Simulation summary

formula	system	functional	result
an isolated pair of neutral B and S atoms	lowest electronic state found, spin-unrestricted	scalar-relativistic r2SCAN	⟨S²⟩(R = 0.7 Å) 0.75; ⟨S²⟩(R = 0.8 Å) 0.75; ⟨S²⟩(R = 0.9 Å) 0.75; ⟨S²⟩(R = 1 Å) 0.76; ⟨S²⟩(R = 1.1 Å) 0.76; ⟨S²⟩(R = 1.2 Å) 0.76
an isolated pair of neutral Be and Lu atoms	lowest electronic state found, spin-unrestricted	scalar-relativistic r2SCAN	⟨S²⟩(R = 0.45 Å) 0.81; ⟨S²⟩(R = 0.5 Å) 0.79; ⟨S²⟩(R = 0.6 Å) 0.77; ⟨S²⟩(R = 0.7 Å) 0.76; ⟨S²⟩(R = 0.8 Å) 0.76; ⟨S²⟩(R = 0.9 Å) 0.76
isolated system of one neutral iron atom and one neutral osmium atom	lowest state identified, spin-unrestricted SCF	scalar-relativistic r2SCAN	⟨S²⟩(R = 1.3 Å) 2.01; ⟨S²⟩(R = 1.4 Å) 2.01; ⟨S²⟩(R = 1.5 Å) 2.02; ⟨S²⟩(R = 1.6 Å) 6.06; ⟨S²⟩(R = 1.8 Å) 6.11; ⟨S²⟩(R = 2 Å) 12.11
isolated system of one neutral phosphorus atom and one neutral nickel atom	lowest state identified, spin-unrestricted SCF	scalar-relativistic r2SCAN	⟨S²⟩(R = 1.8 Å) 0.81
isolated system of one neutral nickel atom and one neutral palladium atom	lowest state identified, spin-unrestricted SCF	scalar-relativistic r2SCAN	⟨S²⟩(R = 1.3 Å) 0.00; ⟨S²⟩(R = 1.4 Å) 0.00; ⟨S²⟩(R = 1.5 Å) 2.02; ⟨S²⟩(R = 1.6 Å) 2.01; ⟨S²⟩(R = 1.8 Å) 2.01; ⟨S²⟩(R = 2 Å) 2.01
isolated system of one neutral lithium atom and one neutral silver atom	lowest state identified, spin-unrestricted SCF	scalar-relativistic r2SCAN	⟨S²⟩(R = 0.35 Å) 0.00; ⟨S²⟩(R = 0.4 Å) 0.00; ⟨S²⟩(R = 0.45 Å) 0.00; ⟨S²⟩(R = 0.5 Å) 0.00; ⟨S²⟩(R = 0.6 Å) 0.00; ⟨S²⟩(R = 0.7 Å) 0.00
isolated system of one neutral nickel atom and one neutral arsenic atom	lowest state identified, spin-unrestricted SCF	scalar-relativistic r2SCAN	⟨S²⟩(R = 0.25 Å) 0.75; ⟨S²⟩(R = 0.3 Å) 0.75; ⟨S²⟩(R = 0.35 Å) 3.75; ⟨S²⟩(R = 0.4 Å) 3.75; ⟨S²⟩(R = 0.45 Å) 3.75; ⟨S²⟩(R = 0.5 Å) 3.75
isolated system of one neutral arsenic atom and one neutral bromine atom	lowest state identified, spin-unrestricted SCF	scalar-relativistic r2SCAN	⟨S²⟩(R = 2 Å) 2.01; ⟨S²⟩(R = 2.2 Å) 2.01
an isolated pair of neutral In and I atoms	lowest electronic state found, spin-unrestricted	scalar-relativistic r2SCAN	⟨S²⟩(R = 2.4 Å) 0.00
isolated system of one neutral manganese atom and one neutral xenon atom	lowest state identified, spin-unrestricted SCF	scalar-relativistic r2SCAN	⟨S²⟩(R = 1.3 Å) 3.76; ⟨S²⟩(R = 1.4 Å) 3.76; ⟨S²⟩(R = 1.5 Å) 3.76; ⟨S²⟩(R = 1.6 Å) 3.77; ⟨S²⟩(R = 1.8 Å) 8.77; ⟨S²⟩(R = 2 Å) 8.79
an isolated pair of neutral Mn and Ta atoms	lowest electronic state found, spin-unrestricted	scalar-relativistic r2SCAN	⟨S²⟩(R = 0.3 Å) 2.01; ⟨S²⟩(R = 0.35 Å) 6.01; ⟨S²⟩(R = 0.4 Å) 6.01; ⟨S²⟩(R = 0.45 Å) 2.01; ⟨S²⟩(R = 0.5 Å) 2.02; ⟨S²⟩(R = 0.6 Å) 2.01
isolated system of one neutral helium atom and one neutral antimony atom	lowest state identified, spin-unrestricted SCF	scalar-relativistic r2SCAN	⟨S²⟩(R = 0.1 Å) 0.76; ⟨S²⟩(R = 0.125 Å) 0.76; ⟨S²⟩(R = 0.15 Å) 0.76; ⟨S²⟩(R = 0.2 Å) 0.76; ⟨S²⟩(R = 0.25 Å) 0.76; ⟨S²⟩(R = 0.3 Å) 0.76
isolated system of one neutral gallium atom and one neutral tin atom	lowest state identified, spin-unrestricted SCF	scalar-relativistic r2SCAN	⟨S²⟩(R = 1.3 Å) 0.76; ⟨S²⟩(R = 1.4 Å) 0.76; ⟨S²⟩(R = 1.5 Å) 0.76; ⟨S²⟩(R = 1.6 Å) 0.76; ⟨S²⟩(R = 1.8 Å) 0.76; ⟨S²⟩(R = 2 Å) 0.76
an isolated pair of neutral K atoms	lowest electronic state found, spin-unrestricted	scalar-relativistic r2SCAN	⟨S²⟩(R = 1.1 Å) 2.03; ⟨S²⟩(R = 1.2 Å) 0.00; ⟨S²⟩(R = 1.3 Å) 0.00; ⟨S²⟩(R = 1.4 Å) 0.00; ⟨S²⟩(R = 1.5 Å) 0.00; ⟨S²⟩(R = 1.6 Å) 0.00
an isolated pair of neutral Be and Rh atoms	lowest electronic state found, spin-unrestricted	scalar-relativistic r2SCAN	⟨S²⟩(R = 1.5 Å) 0.80; ⟨S²⟩(R = 1.6 Å) 0.83
isolated system of one neutral lithium atom and one neutral lead atom	lowest state identified, spin-unrestricted SCF	scalar-relativistic r2SCAN	⟨S²⟩(R = 1.5 Å) 3.76; ⟨S²⟩(R = 1.6 Å) 3.76; ⟨S²⟩(R = 1.8 Å) 3.76; ⟨S²⟩(R = 2 Å) 3.76; ⟨S²⟩(R = 2.2 Å) 3.76